Simulation summary

ErMoB4 (Cmmm) | GGA-PBE | modulus of elasticity in shear 191 GPa | elastic modulus 444 GPa
YbPdGa2 (Cmcm) | r²SCAN | modulus of elasticity in shear 36 GPa | elastic modulus 95 GPa
L10 VIr (P4/mmm) | r²SCAN | modulus of elasticity in shear 137 GPa | elastic modulus 352 GPa
titanium monosulfide (P-6m2) | GGA-PBE | modulus of elasticity in shear 100 GPa | elastic modulus 243 GPa
MgMnGe (P4/nmm) | r²SCAN | modulus of elasticity in shear 46 GPa | elastic modulus 112 GPa
TaNb2Au2 (I4/mmm), spin polarization neglected | r²SCAN | modulus of elasticity in shear 66 GPa | elastic modulus 177 GPa
EuZr2NbN4 (R-3m) | r²SCAN | modulus of elasticity in shear 141 GPa | elastic modulus 349 GPa
KBaZn2P2 (P6_3/mmc), spin polarization neglected | r²SCAN | modulus of elasticity in shear 33 GPa | elastic modulus 80 GPa
La4ZrSnSb4 (I4/m) | r²SCAN | modulus of elasticity in shear 32 GPa | elastic modulus 82 GPa
wurtzite-stannite copper zinc silicon sulfide | r²SCAN | modulus of elasticity in shear 39 GPa | elastic modulus 101 GPa
YCoSi (P4/nmm), spin polarization neglected | r²SCAN | modulus of elasticity in shear 62 GPa | elastic modulus 149 GPa
NiSbAs (Pmn21) | r²SCAN | modulus of elasticity in shear 55 GPa | elastic modulus 140 GPa
rubidium hexafluoronickelate(IV) (Fm-3m) | r2SCAN+rVV10 | modulus of elasticity in shear 11 GPa | elastic modulus 30 GPa
CeB4C2 (I4/mmm) | GGA-PBE | modulus of elasticity in shear 189.1 GPa | elastic modulus 446 GPa
Na3Li2Co3N3 (P-62m) | r²SCAN | modulus of elasticity in shear 39 GPa | elastic modulus 97 GPa
CsAg2Te2 (I4/mmm) | r2SCAN+rVV10 | modulus of elasticity in shear 11 GPa | elastic modulus 30 GPa
ScV2B6 (R-3m) | r²SCAN | modulus of elasticity in shear 239 GPa | elastic modulus 546 GPa
Hf6OsGa2 (P-62m) | r²SCAN | modulus of elasticity in shear 55 GPa | elastic modulus 145 GPa
K2FeCuSb2 (P-4m2) | r²SCAN | modulus of elasticity in shear 16 GPa | elastic modulus 41 GPa
YAu2Si2 (I4/mmm), no spin | r²SCAN | modulus of elasticity in shear 49 GPa | elastic modulus 130 GPa
LaHf3N5 (Cmcm) | GGA-PBE | modulus of elasticity in shear 114.1 GPa | elastic modulus 287 GPa
VCrReMn (P4/nmm) | r²SCAN | modulus of elasticity in shear 113 GPa | elastic modulus 276 GPa
HoIr2Si2 (I4/mmm) | GGA-PBE | modulus of elasticity in shear 104.4 GPa | elastic modulus 263 GPa
ZrNi4Sn (F-43m) | r²SCAN | modulus of elasticity in shear 71 GPa | elastic modulus 187 GPa
WOsSi (F-43m) | r2SCAN+rVV10 | modulus of elasticity in shear 97.1 GPa | elastic modulus 259 GPa
TiNb3 (Fm-3m) | GGA-PBE | modulus of elasticity in shear 22 GPa | elastic modulus 64 GPa [observed: Ti0.25Nb0.75 (alloy, Im-3m): Young's modulus = 104 GPa (298 K, dynamic impact)]
gadolinium oxytelluride (I4/mmm) | r²SCAN | modulus of elasticity in shear 41 GPa | elastic modulus 106 GPa
GdAu2 (Cmcm) | r²SCAN | modulus of elasticity in shear 28 GPa | elastic modulus 76 GPa
NbIrSi (Pnma) | GGA-PBE | modulus of elasticity in shear 122 GPa | elastic modulus 314 GPa
GdBiSc2O6 (P2_1/m) | r²SCAN | modulus of elasticity in shear 82 GPa | elastic modulus 212 GPa
RbMn2AlO6 (P-31c) | r2SCAN+rVV10 | modulus of elasticity in shear 39 GPa | elastic modulus 100 GPa
KTlAg2Se2 (P2_1/m) | r2SCAN+rVV10 | modulus of elasticity in shear 16 GPa | elastic modulus 43 GPa